[DFT (PBEsol)] monoclinic C2KN2Na (C2/c, no. 15) (remark: doubtful: the cell and its end members may not have kept one structure): energy of mixing from NaCN and KCN in the Pmmn structure = -3.593 meV/atom